{"formula": "Ge(110) surface with each topmost Ge atom bonded to one H atom", "case": "etch step (*Ge)(*GeH)GeBr2 → the surface without it + GeBr2(g) (GeBr2 leaving; once the site has reacted with 1 HBr), 1.36 nm² cell", "xc": "r²SCAN+rVV10", "remark": "not checked against measurements", "ΔE_rxn to the adsorbed (pre-desorption) products [eV]": 0.05}
{"formula": "GeSe (amorphous)", "case": "reaction Ge-Se + H2O → Ge-OH + H-Se of one molecule with one Ge-Se bond, at one 2.4 Å bond picked for a low product, with the attacked Ge bonded to 4 Se, and the leaving Se to 2 Ge at an angle of 94° to the bond", "xc": "r²SCAN+rVV10", "remark": "this method missed its lab check on reaction energies; a learned potential made the glass", "product-state energy with the free molecule plus empty glass as the zero of energy (negative = more stable) [eV]": -0.11}